DFT results

| formula | space group | theory | result |
|---|---|---|---|
| C$_{13}$H$_{16}$N$_2$O$_6$ | P$\bar{1}$, triclinic | r2SCAN+rVV10 | N 2p electron count per atom (filled states) 3.1; centre of gravity of the occupied N 2p states with respect to the top of the valence band -3.61 eV |
| BaAuF6 | P-1 | r²SCAN | effective electron mass at 7° to the [110] direction 15 m₀; effective electron mass at 13° to the [1$\bar{1}$1] direction 40 m₀; effective electron mass at 8° to the [1$\bar{1}$$\bar{1}$] direction 46 m₀ |
| Nd4GeO8 | Pnma | r²SCAN | energy offset between the first and second valence bands 0.00 eV |
| La$_6$SbSe$_3$Sn$_2$ | C2/m, monoclinic | r2SCAN+rVV10 | G 33.6 GPa; elastic modulus 84.9 GPa; Poisson's ratio (μ) 0.26; mass per unit volume 6.21 g/cc; modulus of hydrostatic compression 59.6 GPa; A$_U$ 1.5 |